Simulation summary

Within r2SCAN+rVV10, a C atom (bonded to 3 H and N; C-N 1.45 Å; one of 3 alike) of intact adsorbed Hf(NEtMe)4 on dried a-SiO2 slab with a free OH coverage of 1.4 nm⁻² and strained Si exposed at the surface (coverage 0.69 per nm²) (remark: one small patch, and a learned potential made the glass; the surface is metastable, as it has a lower form; at best metastable, as a reacted form is lower) is found to have a distance from C to its nearest bonded H neighbour of 1.08 Å, a d_max(C–H) of 1.10 Å and a Δz above the uppermost heavy atom of the adsorbate-free surface of 3.7 Å.